Simulation summary

Q: What does ωB97M-V without VV10//ωB97X-D3(BJ) give for gaseous AlMe2(NC4H8) (name: dimethyl(pyrrolidino)aluminium) (remark: not checked against measurements)?
A: The mean static electronic polarizability is 15.9 Å³.

Q: What does ωB97M-V without VV10//ωB97X-D3(BJ) give for gaseous Co(CO)2(NO)(SMe2) (name: dicarbonyl(dimethyl sulfide)(nitrosyl)cobalt) (remark: not checked against measurements; spin-contaminated)?
A: The mean static electronic polarizability is 18.3 Å³.